DFT results

## amorphous InGaZnO4 (a-InGaZnO4), O atom (bonded to 1 In, 1 Ga and 1 Zn at 1.88 to 2.13 Å), undefected host, quenched structure no. 7
DFT-r2SCAN results
remark: such values missed their lab check; a learned potential made the glass
electric quadrupole coupling constant C_Q of the O-17 nucleus: 4.26 MHz
electric field gradient asymmetry parameter: 0.49